First-principles data

r2SCAN ΔSCF on r2SCAN+rVV10 geometries gives a surface W atom (bonded to 10 W, and to O of the adsorbate; 0.1 Å above the adsorbate-free surface's top heavy atom) beside intact adsorbed H2O2 on bare W(110) (coverage 0.88 per nm²) (remark: its lab check passed, but had no case like this; at best metastable, as a reacted form is lower) a W 4f7/2 core-level binding energy relative to EF (calibrated against one experimental peak) of 31.40 eV, a W 4f7/2 BE shift from the substrate signal of 0.01 eV, a W 4f7/2 initial-state shift vs. the substrate line of 0.16 eV and a core-hole screening contribution to the W 4f7/2 BE shift relative to the substrate signal of -0.15 eV.

PBEsol ΔSCF on r2SCAN+rVV10 geometries predicts that a W atom (in Cl4W; bonded to 4 Cl, and to 4 Al of the surface) of the adsorbed product of the step WCl5 → WCl4* + Cl* on clean Al(111) (coverage = 0.91/nm2) (remark: its lab check passed, but had no case like this; its calibration, in a metal, may not carry over; the product may have lower forms; about the mean of a spin-split line; less sure for a transition metal in a compound) has a W 4f7/2 core-level binding energy relative to EF (calibrated against one experimental peak) of 31.52 eV.

PBEsol ΔSCF on r2SCAN+rVV10 geometries predicts that a W atom (bonded to 5 Cl, and to 3 Rh of the surface) of intact adsorbed WCl5 on clean Rh(111) (coverage = 1.01/nm2) (remark: its lab check passed, but had no case like this; includes a rearrangement of the slab; may be in another magnetic state; its calibration, in a metal, may not carry over; at best metastable, as a reacted form is lower; less sure for a transition metal in a compound) has a W 4f7/2 core-level binding energy relative to EF (calibrated against one experimental peak) of 32.23 eV.

PBEsol ΔSCF on r2SCAN+rVV10 geometries gives a W atom (bonded to 5 Cl, and to O of the surface) of intact adsorbed WCl5 on Ru(0001) surface with a 1/4 ML p(2×2) oxygen adlayer in hcp hollow sites (coverage = 0.99/nm2) (remark: its lab check passed, but had no case like this; its calibration, in a metal, may not carry over; about the mean of a spin-split line; less sure for a transition metal in a compound) a W 4f7/2 core-level binding energy relative to EF (calibrated against one experimental peak) of 32.34 eV.

PBEsol ΔSCF on r2SCAN+rVV10 geometries gives a W atom (bonded to 6 F, and to N and Ta of the surface) of intact adsorbed WF6 on adsorbate-free cubic-phase TaN(100) with structural distortion (coverage = 0.65/nm2) (remark: its lab check passed, but had no case like this; the thin slab distorts; the surface is metastable, as it has a lower form; a lower magnetic state wasn't used; the slab is probably too thin, so it may be 0.4 eV off; its calibration, in a metal, may not carry over; a bond of the surface opens; less sure for a transition metal in a compound) a W 4f7/2 core-level binding energy relative to EF (calibrated against one experimental peak) of 33.36 eV.

r2SCAN ΔSCF on r2SCAN+rVV10 geometries predicts that a W atom (in C5O5W; bonded to 5 C, and to 2 Pd of the surface) of reacted W(CO)6 (split into C5O5W (on Pd) and CO (on Pd)) on clean Pd(111) (coverage = 0.95/nm2) (remark: its lab check passed, but had no case like this; its calibration, in a metal, may not carry over; other products may be lower; less sure for a transition metal in a compound) has a W 4f7/2 core-level binding energy relative to EF (calibrated against one experimental peak) of 31.04 eV.

RPBE ΔSCF on r2SCAN+rVV10 geometries gives a W atom (in C5O5W; bonded to 5 C, and to 3 Ir of the surface) of the adsorbed product of the step W(CO)6 → W(CO)5* + CO* on clean Ir(111) (coverage = 0.98/nm2) (remark: its lab check passed, but had no case like this; its calibration, in a metal, may not carry over; the product may have lower forms; less sure for a transition metal in a compound) a W 4f7/2 core-level binding energy relative to EF (calibrated against one experimental peak) of 30.99 eV.

PBEsol ΔSCF on r2SCAN+rVV10 geometries predicts that a W atom (in a molecule with no bond to the surface; bonded to 6 C) of intact adsorbed W(CO)6 on non-crystalline InGaZnO4 carrying 6.9 OH per nm² of surface (coverage = 0.86/nm2) (remark: its lab check passed, but had no case like this; one small patch, and a learned potential made the glass; the surface is metastable, as it has a lower form; its calibration, in a metal, may not carry over; less sure for a transition metal in a compound) has a W 4f7/2 BE (vs. E_vac of the adsorbate-free surface, one-point calibration to experiment) of 36.82 eV.

HSE06 ΔSCF on r2SCAN+rVV10 geometries predicts that a W atom (in Cl2H2O2W; bonded to 2 O and 2 Cl, and to 2 O of the surface) of the adsorbed product of the step O-WCl3(OH)* + H2O → O-WCl2(OH)2* + HCl (earlier: WCl5 binds at O-H and loses Cl as HCl, then H2O replaces the grafted group's Cl with OH, releasing HCl) on α-cristobalite SiO2(101) with 4.9 single silanols per nm² (coverage 0.61 per nm²) (remark: its lab check passed, but had no case like this; its calibration, in a metal, may not carry over; the product may have lower forms; about the mean of a spin-split line; less sure for a transition metal in a compound) has a W 4f7/2 BE (vs. E_vac of the adsorbate-free surface, one-point calibration to experiment) of 41.40 eV.

PBEsol ΔSCF on r2SCAN+rVV10 geometries gives a W atom (in Cl3W; bonded to 3 Cl, and to 3 O of the surface) of the adsorbed product of the step O-H* + O-WCl4* → (O)2WCl3* + HCl (earlier: WCl5 binds at O-H and loses Cl as HCl) on hydroxylated (0001) surface of α-Al2O3 with a bridging OH density of 15.3 nm⁻² (coverage = 0.73/nm2) (remark: its lab check passed, but had no case like this; its calibration, in a metal, may not carry over; the product may have lower forms; less sure, as electrons probably drifted into a level that the hole pulls down; about the mean of a spin-split line; less sure for a transition metal in a compound) a W 4f7/2 BE (vs. E_vac of the adsorbate-free surface, one-point calibration to experiment) of 38.08 eV.